Simulation summary

compound & symmetry & system & method & remark & formation energy [eV] \\
\hline
Al2Ti & Pmmn, orthorhombic & neutral Ti vacancy defect (Vac(Ti)), 24-atom cell, Al-rich & LDA & doubtful: it includes the strain energy of another functional's geometry & 1.84 \\
TlScK2I6 & R3, rhombohedral & neutral Tl-on-I antisite (Tl(I)) (site 1 of 2), 30-atom cell, from the pure elements & r²SCAN & doubtful: it includes the strain energy of another functional's geometry & 3.29 \\
GaCuPt2 & P4/mmm, tetragonal & neutral Cu-on-Pt antisite (Cu(Pt)), 32-atom cell, from the pure elements & r2SCAN+SOC & doubtful: it includes the strain energy of another functional's geometry & 0.63 \\
NbTaTi & P3m1, trigonal & neutral Ta-on-Nb antisite (Ta(Nb)), 27-atom cell, from the pure elements & BEEF-vdW & doubtful: it includes the strain energy of another functional's geometry & 0.07 \\
Ga6AlAs4Sb3 & P1 & neutral Ga-on-As antisite (site 3 of 4), 28-atom cell, from the pure elements & r2SCAN+D3(BJ)-ATM & doubtful & 1.92 \\
Co2IrSc4 & R-3m, rhombohedral & neutral Ir-on-Sc antisite (Ir(Sc)) (11-fold site), 28-atom cell, from the pure elements & HSE & doubtful: it includes the strain energy of another functional's geometry & 0.21 \\
P & Amm2, orthorhombic & neutral interstitial Cu (Cu(i)), 24-atom cell, from the pure elements & HSE06+D3(BJ) & doubtful: it includes the strain energy of another functional's geometry & 0.37 \\
AlAg2NaF6 & R-3, rhombohedral & neutral interstitial H (H(i)), 30-atom cell, from the pure elements & r2SCAN+D3(BJ) & - & 1.72 \\
TiZr4HfN6 & P3m1, trigonal & neutral N vacancy defect (Vac(N)) (site 6 of 6), 36-atom cell, from the pure elements & GGA-PBEsol & - & 3.41 \\
Al3NiPtRh & P4mm, tetragonal & neutral Rh vacancy defect (Vac(Rh)), 24-atom cell, from the pure elements & GGA-PBEsol & doubtful & 2.19 \\
SnZn3CdO6 & R3m, rhombohedral & neutral O vacancy defect (Vac(O)) (next to 4 Zn), 33-atom cell, from the pure elements & LDA & doubtful: it includes the strain energy of another functional's geometry & 2.74 \\
Ba2CuGa7 & P4mm & neutral Ga vacancy (site 3 of 5), 30-atom cell, from the pure elements & r²SCAN & doubtful & 1.46 \\